Formula & Space group & Functional & Remark & Calculated band gap [eV] & measured \\
\hline
Ca23Hf4GeO32 & Cm & r²SCAN0 & - & 5.1 & - \\
LaRh2In2 & P4/nmm & DFT (r2SCAN) & - & 0.0 & - \\
NaZr4Se8 & No. 166 & DFT (r2SCAN) & - & 0.0 & - \\
OsCd3In8Sn4As16 & No. 119 & hybrid DFT (HSE06) & - & 0.0 & - \\
olivine-type Ca2SiSe4 & - & hybrid DFT (HSE06) & - & 3.5 & - \\
BaDyCuTe3 & Cmcm & hybrid DFT (HSE06) & 4f levels left out & 1.2 & - \\
AgPtTe4 & No. 10 & DFT (r2SCAN) & - & 0.0 & - \\
NbMo2O6 & No. 102 & r²SCAN+U+rVV10 & - & 0.8 & - \\
RbYZnTe3 & Cmcm & an optimally tuned hybrid with spin-orbit coupling & - & 2.5 & - \\
CrO2F2 & No. 14 & hybrid DFT (HSE06) & - & 4.2 & - \\
HfWO4 & No. 65 & hybrid DFT (HSE06) & - & 0.7 & - \\
double perovskite Ba2ZnMoO6 & - & hybrid DFT (HSE06) & - & 3.7 & - \\
PmTiSbO6 & P312 & DD-r²SCANH & 4f levels left out & 5.6 & - \\
Cu2MgSnSe4 & No. 121 & DFT (r2SCAN) & - & 0.2 & - \\
Ba2Bi2O5 & P21/c & HSE06 with spin-orbit coupling & - & 2.7 & - \\
Rb2ZrO(P2O7) & No. 62 & hybrid DFT (HSE06) & - & 6.6 & - \\
Zr2N2Se & No. 194 & DD-r²SCANH with spin-orbit coupling & - & 1.2 & - \\
2H-SiC & - & DD-RSH-CAM & - & 3.4 & band gap = 3.3 eV (2H) \\
Rh2Sb & No. 62 & r²SCAN+rVV10 & - & 0.0 & - \\
SrCaB5O9Cl·H2O & No. 1 & hybrid DFT (HSE06) & - & 7.1 & - \\
V3MoO6 & No. 146 & r²SCAN+U & - & 0.8 & - \\
MgGa2GeN4 & I-42m & G0W0 with spin-orbit coupling & - & 3.8 & - \\
Gd2Ti2O7 & Fd-3m & hybrid DFT (HSE06) & - & 4.4 & band gap = 3.5 eV (cubic pyrochlore) \\
Hg4BeSe5 & I-4 & hybrid DFT (HSE06) & - & 0.6 & - \\